When one Cu atom on a free-standing 1H-MoTe2 monolayer with a top-bottom Te vacancy pair at the closest possible separation (TS for passing through the sheet) is calculated with r²SCAN+rVV10, the deformation energy of the sheet is 2.24 eV.